Simulation summary

A-gadolinium sesquioxide, U: 5, valence: 3
functional: r²SCAN+U, with Gd³⁺ and U = 5 eV
energy position of the topmost occupied 4f state from r²SCAN+U: -4.9 eV
position of the lowest unoccupied 4f level (r2SCAN+U): 6.8 eV

Li3NbO4 (I-42m)
functional: HSE06
calculated VBM–CBM gap: 7.09 eV

Zr15O2 (P-3)
functional: r2SCAN
density ρ: 6.52 g cm⁻³
formation energy with respect to competing phases: 49 meV per atom
atomization energy per atom: 6.03 eV/atom
density of states at the Fermi level: 1.03 per eV per atom

Rb3(SeO4)2 (C2/m)
functional: r2SCAN
remark: the magnetic order is undecided
net spin moment: 0.08 μB/atom